First-principles data

Compound; Space group; Functional; Remark; Transverse speed of sound in a polycrystal [km/s]; Elastic Debye temperature [K]
MgCd₃Zn₂Te₂S₄; Cm, No. 8; PET-OMat-S (machine-learned potential); -; 2.029; 226.8
Ir10CoNi; Cm; PET-OMat-S (machine-learned potential); -; 2.454; 339.0
Rh₄Ni₂In₂BC; I4/mmm, No. 139; PET-OMat-S (machine-learned potential); -; 2.607; 367.7
Ba₂La₆Te₃S₅; Imm2, No. 44; SevenNet-l3i5 (machine-learned potential); -; 1.945; 207.2
Cu₃TaNbO₈; P1, No. 1; DFT (r2SCAN); not the ground state; 2.899; 427.0
Sr4Ni4Sn2SiGe5; Cm; SevenNet-0 (machine-learned potential); -; 1.779; 215.7
NbCoNi3Ag; R3m; PET-OMat-S (machine-learned potential); -; 3.021; 429.6
Tl₄Ga₄S₆TeSe; Cm, No. 8; PET-OMAD-S (machine-learned potential); -; 1.637; 188.7
CoPd₂NiGe₈; C2, No. 5; PET-OMat-S (machine-learned potential); -; 2.091; 275.5
Ge₅C₃; I-42m, No. 121; BEEF-vdW; -; 4.247; 566.4
Sc₄CSe₂S; Cmmm, No. 65; DFT (r2SCAN); -; 3.917; 493.0
RhSbO₄; P2₁/c, No. 14; DFT-PBEsol; -; 3.703; 550.2
Sc₄Pd₄SnPb; P4/m, No. 83; SevenNet-0 (machine-learned potential); -; 1.679; 209.2
Co₄PdPt₅Ni₂; P1, No. 1; EAM (force field); -; 2.026; 289.7
Cs3KAg4F12; P422; SevenNet-l3i5 (machine-learned potential); -; 1.319; 167.7
Nd₂BiSb₃O₈I₂; I4mm, No. 107; SevenNet-0 (machine-learned potential); -; 1.898; 237.4
HfZn₃Al₂Ga; C2/m, No. 12; SevenNet-0 (machine-learned potential); -; 2.149; 272.1
InGa4PN3Sb; Cm; PET-OMat-S (machine-learned potential); -; 3.002; 386.5
BaPbZr₂O₆; R3, No. 146; SevenNet-l3i5 (machine-learned potential); -; 2.187; 285.1
Mg2Zr5ScRu4; I4/mmm; PET-MAD-S 1.6 (machine-learned potential); -; 2.522; 314.2
Nb₂Co₅Ir; I4/mmm, No. 139; PET-OMat-S (machine-learned potential); -; 3.379; 479.1
Ba₄Hg₂As₃P; Cm, No. 8; MACE-MPA-0 (machine-learned potential); -; 1.655; 171.2
ordered Mg₀.₇₅Cd₁.₂₅Si; P-43m, No. 215; PET-OMAD-S (machine-learned potential); -; 2.292; 276.4
MnFe₂Pd₃Ni₃; R32, No. 155; MACE-MPA-0 (machine-learned potential); -; 2.563; 360.6